First-principles data

r2SCAN+rVV10//rev-vdW-DF2 gives the reaction cyclo[CCCHCHCH]* → CHCHCCCH* on Co/Si-terminated CoSi(100) precovered with 16.2 Si per nm² (1.17 nm² cell) (remark: the same calculation in rev-vdW-DF2 missed its lab check on clean surfaces' barriers; the surface itself rearranges; the layer rearranges into a lower form than its reference; an adsorbed state may be short-lived; the barrier may be far too high, as the path may not begin at the reactant's lowest pose; the layer is metastable; the slab's lower magnetic state isn't used) a reverse activation barrier from the adsorbed product of 1.66 eV.